With PBEsol on HSE06 geometries, we obtain for an Au_Si-Sb_Si pair in diamond cubic elemental silicon (spin-1/2 center with charge +1, near-Cs symmetry) (remark: the ground state is unsure) a total spin-up minus spin-down population of the Au atoms of 0.14 electrons, a total spin-up minus spin-down population of the Sb atoms of 0.02 electrons and a total spin-up minus spin-down population of the Si atoms of 0.84 electrons.
Calculations on the point defect Au_Ga in wurtzite gallium mononitride (0 charge state, spin-1, near-Cs symmetry) with r²SCAN on HSE06 geometries (remark: the ground state is unsure) yield a total spin-up minus spin-down population of the Au atoms of 0.61 electrons, a total spin-up minus spin-down population of the Ga atoms of 0.03 electrons and a total spin-up minus spin-down population of the N atoms of 1.36 electrons.